First-principles data

Q: What does r²SCAN+rVV10 give for CsAgInBr$_{6}$ (space group C2, no. 5)?
A: The E$_{form}$ is -0.98 eV per atom.

Task: estimate the r²SCAN+U result for Li$_{2}$MnCrF$_{6}$ (space group P1, no. 1).
Answer: E$_{form}$ -2.94 eV per atom

Q: What does DFT-r2SCAN give for ScMgCu$_{2}$Ga$_{2}$ (space group P$\bar{3}$m1, no. 164)?
A: The E$_{form}$ is -0.38 eV per atom.

Task: estimate the r²SCAN+rVV10 result for C$_{15}$H$_{12}$N$_{4}$O (space group P$\bar{1}$, no. 2).
Answer: E$_{form}$ 0.01 eV per atom